rVV10 predicts that monoclinic AgGeSeS₂ (C2/m, #12) (+1.5% biaxial strain in the (001) plane) has a lowest optical phonon at the zone centre (negative if imaginary) of 25.71 cm⁻¹.
vdW-DF-cx gives 2H-NbSe₂ (+4.5% shear strain between [1-100] and [0001]) a lowest optical phonon at the zone centre (negative if imaginary) of 22.30 cm⁻¹.
DFT-r2SCAN predicts that orthorhombic MgRuO₄ (Pnc2, #30) (-0.8% biaxial strain in the (001) plane) has a lowest optical phonon at the zone centre (negative if imaginary) of 144.7 cm⁻¹.
rVV10 predicts that SiSTe (R-3m) (-1.5% biaxial strain in the (0001) plane) has a lowest optical phonon at the zone centre (negative if imaginary) of 22.04 cm⁻¹.
DFT-PBEsol gives orthorhombic KCuO₂ (Cmcm, #63) a lowest optical phonon at the zone centre (negative if imaginary) of 90.68 cm⁻¹, a mean lattice thermal conductivity at 300 K of 5.086 W/(m K) and a mean lattice thermal conductivity at 300 K with a single isotope of each element of 5.128 W/(m K).
MEAM (force field) predicts that L12 Pt₃Ni (Pm3̄m, #221) (+4.5% shear strain between [110] and [001]) has a lowest optical phonon at the zone centre (negative if imaginary) of 120.2 cm⁻¹.
PET-OMAD-S (machine-learned potential) gives hexagonal MoSi₂ (+3.6% shear strain between [1-100] and [0001]) a lowest optical phonon at the zone centre (negative if imaginary) of 184.9 cm⁻¹.
DFT-r2SCAN predicts that Y2ZrP3 (I4/mmm) (+1% biaxial strain in the (001) plane) has a lowest optical phonon at the zone centre (negative if imaginary) of 106.0 cm⁻¹.
DFT-r2SCAN predicts that monoclinic Pd₅Ge (C2/m, #12) (on the lattice of Cu5Ge) has a lowest optical phonon at the zone centre (negative if imaginary) of 126.7 cm⁻¹.
CHGNet 0.3.0 (machine-learned potential) predicts that orthorhombic Ba₂CoO₃ (Immm, #71) has a lowest optical phonon at the zone centre (negative if imaginary) of 38.54 cm⁻¹.
HISS gives trigonal BaIrRhO₆ (P312, #149) a lowest optical phonon at the zone centre (negative if imaginary) of 84.56 cm⁻¹.
DFT-r2SCAN gives ZnAl2Se4 (P-42m) (+1.5% uniaxial strain along [110]) a lowest optical phonon at the zone centre (negative if imaginary) of 87.70 cm⁻¹, a mean electronic relative permittivity of 5.678 and a long-wavelength refractive index (mean over directions) of 2.383.
DFT-r2SCAN gives tetragonal ordered Mg₀.₅Zn₀.₅Te (I4̄2d, #122) (-0.5% biaxial strain in the (110) plane) a lowest optical phonon at the zone centre (negative if imaginary) of 56.88 cm⁻¹.
PET-OMat-S (machine-learned potential) predicts that tetragonal ordered Sc₀.₇₅In₀.₂₅N (I4/mmm, #139) (at 4.5 GPa) has a lowest optical phonon at the zone centre (negative if imaginary) of 175.2 cm⁻¹, a mean lattice thermal conductivity at 300 K of 16.92 W/(m K), a lattice thermal conductivity across the c axis at 300 K of 17.80 W/(m K), a lattice thermal conductivity along the c axis at 300 K of 15.16 W/(m K) and a mean lattice thermal conductivity at 300 K with a single isotope of each element of 16.93 W/(m K).
DFT-PBEsol gives tetragonal LaAg₂Al₂ (I4/mmm, #139) (+1.5% biaxial strain in the (110) plane, other dimensions held) a lowest optical phonon at the zone centre (negative if imaginary) of 55.01 cm⁻¹.
DFT-PBEsol predicts that rhombohedral NaGdSe₂ (R3̄m, #166) (-1.6% biaxial strain in the (0001) plane) has a lowest optical phonon at the zone centre (negative if imaginary) of 111.0 cm⁻¹.
MACE-MPA-0 (machine-learned potential) gives tetragonal CaPt₃P (I4mm, #107) a lowest optical phonon at the zone centre (negative if imaginary) of 75.53 cm⁻¹.
PET-OMat-S (machine-learned potential) gives rhombohedral ordered Sc₀.₅Ga₀.₅N (R3̄m, #166) a lowest optical phonon at the zone centre (negative if imaginary) of 119.3 cm⁻¹, a mean lattice thermal conductivity at 300 K of 8.121 W/(m K), a lattice thermal conductivity across the c axis at 300 K of 8.514 W/(m K), a lattice thermal conductivity along the c axis at 300 K of 7.333 W/(m K) and a mean lattice thermal conductivity at 300 K with a single isotope of each element of 8.150 W/(m K).
r²SCAN+rVV10 predicts that α-GeSe (+1% uniaxial strain along [010]) has a lowest optical phonon at the zone centre (negative if imaginary) of 32.40 cm⁻¹.
PET-OMat-S (machine-learned potential) gives trigonal Be₃SnS₂Te₂ (P3m1, #156) (at 6 GPa) a lowest optical phonon at the zone centre (negative if imaginary) of 27.43 cm⁻¹.
DFT-HSE06 predicts that tetragonal ordered Sn₀.₃Si₀.₇ (I4̄m2, #119) has a lowest optical phonon at the zone centre (negative if imaginary) of 39.69 cm⁻¹.
DFT-PBEsol predicts that tetragonal Ti₄TaW₃Al₂ (P4mm, #99) has a lowest optical phonon at the zone centre (negative if imaginary) of 53.14 cm⁻¹, a resistivity from phonons at 300 K (in the basal plane) of 24.85 μΩ cm, a resistivity from phonons at 300 K (along c) of 223.2 μΩ cm, an electron-phonon coupling constant λ of 0.538 and an electrons' mean free path at 300 K of 3.603 nm.
DFT-HSE06 gives orthorhombic CoB (Cmcm, #63) a lowest optical phonon at the zone centre (negative if imaginary) of 161.3 cm⁻¹.
HSE12 gives monoclinic AlPt₂Si₂ (C2/m, #12) a lowest optical phonon at the zone centre (negative if imaginary) of 49.02 cm⁻¹.